PBEsol on HSE06 geometries run on HfZrO4 in Pc, (La_Zr + V_O) complex, polar orthorhombic phase, Hf and Zr in alternate (001) planes, charge 0, spin 1/2, on the O site with 1 Hf and 2 Zr at a mean 2.11 Å, about C1 symmetry, nucleus: Zr with 6 O at 2.02 to 2.24 Å, 3.58 Å from the atom with the most spin (remark: the isotropic part lacks core polarization) finished: ⁹¹Zr anisotropic hyperfine coupling constant b (A∥ = a + 2b) = -11.5 MHz